Computed values

Compound	Symmetry	Method	Density of states within about 0.2 eV of the Fermi level [states/eV per atom]
SnGeS4	Cmmm	TPSS	0.137